First-principles data

Crystal	Space group	Case	Functional	Remark	Result
F* on Cl-precovered, Si-terminated tetragonal WSi$_2$(112) (4.8 Cl/nm²)	-	supercell area of 1.24 nm²	RPBE//rev-vdW-DF2	the same calculation in rev-vdW-DF2 missed its lab check on clean surfaces; the surface itself rearranges; the layer rearranges into a higher form than its reference, and a lower one may exist	adsorption energy (negative if bound) -4.17 eV; change in adsorption energy from the clean surface (positive if weaker) 1.09 eV
Cl on N's site beside Cl on N's site in free-standing monolayer h-BN	-	-	HSE	not checked against measurements	binding energy (positive if they attract) (between neutral defects) 1.52 eV
the reaction CHCCHCH(O)CCHC* → CHCCH(O)CHCCH* + C* on Rh(100)	-	-	harmonic transition-state theory on RPBE//rev-vdW-DF2	-	log10 of the forward rate constant in s⁻¹ (200 °C) 2.6; log10 of the forward rate constant in s⁻¹ (300 °C) 4.5; log10 of the forward rate constant in s⁻¹ (400 °C) 5.8; log10 of the backward rate constant in s⁻¹ (300 °C, per site at unit coverages) -3.0
cubic Mo3 Si1	Pm$\bar{3}$n	V_Si–Ar complex, 12-fold Mo-coordinated Ar, E$_f$(V_Si) included, relative to Ar(g) and removed Si in its elemental phase	PBEsol on rescaled r2SCAN geometries	not checked against measurements	solution energy (without zero-point energy) 10.31 eV; solution energy (with zero-point energy from r2SCAN) 10.33 eV
pristine Ti(0001)	-	surface Ti atom (bonded to 9 Ti, and to O of the adsorbate; level with the adsorbate-free surface's top heavy atom) beside reacted EtOH (split into C2H5O (on Ti) and H (on Ti)), θ = 0.84 nm⁻²	r2SCAN ΔSCF on r2SCAN+rVV10 geometries	its lab check passed, but had no case like this; other products may be lower	core-level Ti 2p3/2 binding energy (from the Fermi level, calibrated to one measured line) 453.79 eV; core-level Ti 2p3/2 binding-energy shift (relative to the substrate's own line) 0.06 eV; initial-state part of the Ti 2p3/2 shift (relative to the substrate's own line) 0.17 eV; final-state (screening) part of the Ti 2p3/2 shift (relative to the substrate's own line) -0.11 eV
amorphous In-Ga-Zn-O (In:Ga:Zn = 1:4:1)	-	O atom (bonded to 1 In and 2 Ga; 2.75 Å from the defect) at an O vacancy (charge +2; the missing O was bonded to 1 In, 2 Ga and 1 Zn; nearest metals In at 2.4 Å, Ga at 2.5 Å, Zn at 2.7 Å, Ga at 2.8 Å and Zn at 3.2 Å)	LAK on r2SCAN geometries	such values missed their lab check; a learned potential made the glass; includes a lasting rearrangement of the glass; the sign means little, as η is near 1	quadrupole coupling C_Q of ¹⁷O 4.50 MHz
rearranged, initially bare monoclinic ZrO$_2$(001) surface at an adsorbed HBr coverage of 2.8 nm⁻²	-	1.07 nm² supercell	RPBE//r2SCAN+rVV10	a rebuilt layer, which a real surface needn't reach	shift of the vacuum level from the unmodified surface (against the potential deep in the slab) 0.14 eV
monoclinic HfO$_2$	-	complex of aluminum replacing hafnium and aluminum replacing hafnium, overall spin moment 1 μB when the defect charge is +1, 0 μB when it is 0	HISS	the same atoms are lower as another defect; this method missed its lab check	transition level above valence band (+1/0) 1.39 eV; transition level below conduction band (+1/0) 5.18 eV
reaction (Cp)* → cyclo[CCHCHCHCH]* + H* on Al/Cu-terminated η2-CuAl(001) (axes b < c < a)	-	-	harmonic transition-state theory on rev-vdW-DF2	this method missed its lab check on barriers	log10 of the forward rate constant in s⁻¹ (200 °C) -0.6; log10 of the forward rate constant in s⁻¹ (300 °C) 1.7; log10 of the forward rate constant in s⁻¹ (400 °C) 3.4; log10 of the backward rate constant in s⁻¹ (300 °C, per site at unit coverages) 2.1
β-Si$_3$N$_4$(0001) with 6.0 × 10^14 cm⁻² NH$_2$ and 6.0 × 10^14 cm⁻² NH	-	etch step (*N)2(*NH)SiF + HF(g) → (*N)(*NH)SiF2 + *NH (HF breaking the Si-N back bond (to *N)), 1.50 nm² supercell	r2SCAN+rVV10	-	zero-point correction to the activation barrier (from the adsorbed state) 0.05 eV; zero-point correction to the transition-state energy (relative to the separated reactants) 0.10 eV; zero-point correction to the adsorption energy before reaction 0.05 eV; zero-point correction to the reaction energy (from the separated reactants to the product) 0.12 eV
(101) face of alpha-cristobalite (SiO$_2$) bearing 4.9 fluorine atoms per square nanometer	-	N atom (in C9H17N2Zr; bonded to 2 C and Zr; one of 2 alike) of reacted ZrCp(NMe2)3 (split into C9H17FN2Zr (with F from the slab, with no bond to the surface) and C2H6N (on Si)), θ = 0.61 nm⁻²	r2SCAN+rVV10	other products may be lower	shortest bond length N-C 1.44 Å; longest bond length N-C 1.45 Å; bond length N-Zr 2.06 Å; height above the adsorbate-free surface's top heavy atom 3.6 Å
metal-ferroelectric-metal stack of (001)-oriented Pca2_1 Hf$_{0.5}$Zr$_{0.5}$O$_2$ and Si-terminated CoSi$_2$(001) at zero bias	-	8 cation planes thick, ordered alloy, fluorite-type CoSi2 strained to fit the film, abrupt single-domain model, polarization counted from cubic fluorite, with 1 O added for each outermost cation at its top interface, polarized toward the top interface	r2SCAN+rVV10	not checked against measurements; the electrode is strained by up to 5.1%; an electrode reconstructed	out-of-plane polarization in the film's middle as a share of the bulk's 95 %
pristine Cu(111)	-	Cl atom (in Cl3W; bonded to W; one of 3 alike) of the adsorbed product of the step WCl4* → WCl3* + Cl* (earlier: WCl5 dissociates at its bond to Cl), θ = 1.14 nm⁻²	RPBE ΔSCF on r2SCAN+rVV10 geometries	not checked against measurements; the product may have lower forms	core-level Cl 2p3/2 binding-energy shift (relative to Cl bonded to H in gaseous HCl, after adding the adsorbate-free surface's work function) -4.03 eV
cubic Mo	Im$\bar{3}$m	C-N interstitial pair, supercell: 108 sites, separation: 2.85 Å, shared host neighbors: 2, Mo neighbors: 6 for C, 6 for N	PBEsol on rescaled r2SCAN geometries	not checked against measurements; the interaction reaches far, so further shells and periodic images may matter	binding energy (positive if they attract) 0.348 eV
amorphous In-Ga-Zn oxide (In:Ga:Zn = 3:2:1)	-	O atom (neighbours Ga at 1.89 Å (which has 5 O), Ga at 1.96 Å (5 O), In at 2.33 Å (5 O), In at 2.64 Å (6 O); 2.73 Å from the defect) at interstitial H (charge -1; as H on metal; nearest metals In at 1.9 Å, In at 2.2 Å, In at 2.7 Å, In at 2.8 Å and Ga at 2.9 Å)	r2SCAN ΔSCF	not checked against measurements; a learned potential made the glass; usually not the lowest form at this charge; without the cell's charged background, about 0.2 eV higher per unit of positive charge	core-level O 1s binding-energy shift (relative to its element's mean in the defect-free film) -0.21 eV
vitreous As$_2$Se$_3$	-	reaction As-Se + NH3 → As-NH2 + H-Se of one molecule with one As-Se bond, one site chosen for a low-lying TS, d(As–Se) = 2.46 Å, ∠As–Se–As = 91°, 3 Se on the attacked As, 2 As on the leaving Se	r2SCAN+rVV10	this method missed its lab check on reaction energies; a learned potential made the glass	free energy of reaction (each gas at 1 bar, 25 °C) 0.81 eV; free energy of reaction (each gas at 1 bar, 400 °C) 1.37 eV; free energy of reaction (each gas at 1 bar, 900 °C) 2.04 eV
cubic Al1 N1	F$\bar{4}$3m	substitutional Sc on the Al site at the (111) intrinsic stacking fault, in the q = 0 charge state	r2SCAN (VASP)	not checked against measurements	segregation energy (on the site nearest the fault plane, negative if bound) -0.055 eV; segregation energy (on the lowest site near the fault, negative if bound) -0.093 eV; change in the fault energy per 1% of sites (of the Al sites, estimated for a dilute random solution) -5.1 mJ/m²
GaAs	F-43m	interstitial Ni at the Ga core of the 90° Shockley partial, Burgers vector 1/6⟨112⟩, line along ⟨110⟩, glide plane (111), core structure: glide set, with the double-period reconstruction, one defect per 16.0 Å of line	r²SCAN	this method missed its lab check in Si; includes the potential of a charged line, which depends on the cell	binding energy to the dislocation (positive if they attract, Fermi level 0.21 eV above the valence band) 1.47 eV; binding energy to the dislocation (positive if they attract, Fermi level 0.82 eV above the valence band) 0.63 eV
O adsorbed as a single atom on RhAl(110) with Al/Rh termination and 6.9 Al(CH$_3$) units per nm² preadsorbed	-	supercell area of 1.01 nm²	rev-vdW-DF2	this method missed its lab check on clean surfaces; an adsorbed state may be short-lived	formation energy (against H2O(g) and H2(g)) 0.64 eV; change in adsorption energy from the clean surface (positive if weaker) 1.20 eV
hydroxylated α-Al$_2$O$_3$(0001) (15.3 bridging OH/nm²)	-	ordered monolayer of the silanetriol C11H24O3Si (O-H* + R-Si(OH)3 → O-Si(OH)2R* + H2O, R = undec-10-enyl), areal density 5.11 nm⁻², 1-molecule supercell	rev-vdW-DF2	this kind of calculation missed its lab check; such changes were mostly too negative; the silanes aren't cross-linked	change in work function on coating (the step in the vacuum level, with no band bending) 1.41 eV
amorphous In-Ga-Zn-O (In:Ga:Zn = 2:1:3)	-	H atom (neighbours Zn at 1.70 Å (which has 3 O), Zn at 1.80 Å (3 O); nearest O at 2.71 and 2.83 Å) at an O vacancy holding one H (charge -1; as H on metal; the missing O was bonded to 2 In and 2 Zn; nearest metals Zn at 1.8 Å, Zn at 1.9 Å, In at 2.4 Å, In at 3.1 Å and Zn at 3.5 Å)	LAK on r2SCAN geometries	such values missed their lab check, which had only other elements; a learned potential made the glass; the structure isn't a minimum in HSE06; it may ionize in a larger cell; metals trap two of the electrons, and in HSE06 such forms are almost never as stable as charge +1	quadrupole coupling C_Q of ²H 0.047 MHz; field-gradient asymmetry η 0.26
ZrSi2	Cmcm	Rh on Si's site, the lowest of the inequivalent sites	r²SCAN	-	Bader charge of Rh -0.94 e; magnetic moment of Rh 0 μB; relaxation volume 0.6 Å³; shortest Rh-Si distance 2.51 Å; shortest Rh-Zr distance 2.86 Å
CO$_2$ on the Al/Cu-terminated (101) facet of the θ phase of CuAl$_2$	-	-	r2SCAN+rVV10//rev-vdW-DF2	the same calculation in rev-vdW-DF2 missed its lab check on binding energies	harmonic free energy of adsorption at 10 Pa (200 °C) 0.34 eV; harmonic free energy of adsorption at 10 Pa (300 °C) 0.59 eV; harmonic free energy of adsorption at 10 Pa (400 °C) 0.84 eV
wurtzite GaN	-	interstitial tantalum atom, defects of charge +3 at 1 × 10²⁰ cm⁻³, no scattering by free electrons or holes	r2SCAN + T-matrix and Boltzmann transport	this method missed its lab check on dopants that give free carriers; the defect's scattering is probably a little low	mean phonon-defect scattering rate (1 THz) 4.5 ns⁻¹; mean phonon-defect scattering rate (1.5 THz) 130 ns⁻¹; mean phonon-defect scattering rate (2 THz) 18 ns⁻¹; mean phonon-defect scattering rate (3 THz) 160 ns⁻¹; mean phonon-defect scattering rate (4 THz) 170 ns⁻¹; mean phonon-defect scattering rate (6 THz) 150 ns⁻¹
wurtzite AlN with Be on 16.7% of the cation sites and Sn on 16.7% of the cation sites	-	stress-free, one quasi-random Al32Be8Sn8N48 cell, lowest unconstrained path found for polarization reversal in 48 formula units	HSE06 on r2SCAN+rVV10 geometries	-	calculated band gap (at the transition state) 2.93 eV
non-crystalline Ga-Zn oxide of metal composition Ga:Zn = 5:1	-	O atom (of a hydroxyl; neighbours Ga at 1.86 Å (which has 5 O), Ga at 1.94 Å (5 O); H at 0.997 Å; 1.0 Å from the defect) at interstitial H (charge +1; as a hydroxyl; nearest metals Ga at 2.3 Å, Ga at 2.3 Å, Ga at 2.5 Å, Ga at 3.3 Å and Ga at 3.3 Å), 1 eV line broadening, absolute energy scale set by the measured peak of ZnO	r2SCAN with a full core hole	not checked against measurements; a learned potential made the glass	peak cross-section of the O K-edge absorption (1st of 3 peaks) 1.00 Mb; peak cross-section of the O K-edge absorption (2nd of 3 peaks) 1.07 Mb; peak cross-section of the O K-edge absorption (3rd of 3 peaks) 0.45 Mb
reaction Ru(CH2CHCHCH2)(PhEt)* → Ru(cyclo[C(CHCH3)CHCHCHCHCH])(CH2CHCHCH2)* + H* on Ru(0001) precovered with 0.6 PhEt per nm²	-	1.59 nm² cell, PhEt: ethylbenzene	RPBE//rev-vdW-DF2	a bond is so stretched that an adsorbate may be little more than its pieces; the barrier may be far too high, as the path may not begin at the reactant's lowest pose	activation barrier from the adsorbed reactant 1.14 eV
the reaction HCOOH* → COOH* + H* on Ir(111) precovered with 1.9 hfac per nm²	-	1.61 nm² cell, hfac: hexafluoroacetylacetonate	optB88-vdW//rev-vdW-DF2	the same calculation in rev-vdW-DF2 missed its lab check on clean surfaces' barriers; the clean surface's cell may differ in width	energy of the transition state less that on the clean surface, both relative to the gas -0.02 eV
non-crystalline Ga-Zn oxide of metal composition Ga:Zn = 2:1	-	Zn atom (with a share of the trapped electrons; neighbours O at 1.97, 2.09 and 2.22 Å; nearest metal Zn at 2.39 Å; 3.76 Å from the defect) at interstitial H (charge -1; as a hydroxyl; nearest metals Ga at 2.4 Å, Zn at 2.5 Å, Zn at 3.1 Å, Ga at 3.1 Å and Zn at 3.2 Å)	LAK on r2SCAN geometries	such values missed their lab check; a learned potential made the glass; it may ionize in a larger cell; metals trap two of the electrons	quadrupole coupling C_Q of ⁶⁷Zn 22.4 MHz; field-gradient asymmetry η 0.75
a shorted capacitor of tetragonal (P42/nmc) Hf0.5Zr0.5O2 (100) between Ru(0001) electrodes	-	8 cation planes thick, ordered alloy, clamped to the polar phase's lattice, pseudocubic indices, fourfold axis in the plane along the polar phase's long axis, hcp Ru strained to fit the film, abrupt single-domain model	LDA on r2SCAN+rVV10 geometries	the same calculation in HSE06 missed its lab check; the electrode is strained by up to 5.9%	electron barrier (mean of both interfaces) 1.53 eV; hole barrier (mean of both interfaces) 2.67 eV
bare Ni(111)	-	ordered monolayer of the phosphonic acid C18H39O3P (R-PO(OH)2 → RPO3H* + ½ H2, R = octadecyl)	BEEF-vdW on rev-vdW-DF2 geometries	this kind of calculation missed its lab check	packing density with the lowest energy per molecule (out of 3.21, 3.85 and 4.81) 3.21 molecules/nm²
bare Au(111) surface	-	gain peak (mostly the antisymmetric deformation of CH3 bonded to N) in the infrared difference spectrum (after less before, reacting groups only, field normal to the surface, 20 cm-1 line width) of the step SiMe3(NMe2) → SiMe3* + NMe2*, 1.2 nm² surface cell	r2SCAN+rVV10	such values missed their lab check in r2SCAN+rVV10; the real surface's full reconstruction is left out; the product may have lower forms	harmonic wavenumber 1473 cm-1